Computed values

According to PBEsol (partly with r²SCAN force constants) + T-matrix and Boltzmann transport, Ga on C's site in 4H-SiC (space group P63mc) (4H polytype, hexagonal (h) C site, charge -1, no free-carrier scattering, averaged over directions) (remark: the same calculation in r2SCAN missed its lab check on dopants that give free carriers; the defect's scattering is probably a little low; rough, as it's largely extrapolated to long waves) has a lattice thermal conductivity at 300 K (1e21 defects/cm³) of 62.1 W/(m K).